DFT results

Calculations on a neutral C atom on Ge's site in clean Ge(001)-(2×1) under −3.0% biaxial strain (1.20 nm² cell) with r²SCAN+rVV10 (remark: includes a rearrangement of the surface) yield an avg. C-host bond length (C in atomic layer 2) of 2.04 angstrom. With r²SCAN+rVV10, we obtain for the reaction C (adatom) + Si (top layer) → C (top layer) + Si (adatom) (incorporation of an adatom) on clean Si(001)-(2×1) (2.36 nm² cell) a mean length of the bonds between the carbon adatom and neighbouring substrate atoms of 1.82 angstrom and an average bond length between C in the topmost layer and the host atoms of 1.84 angstrom.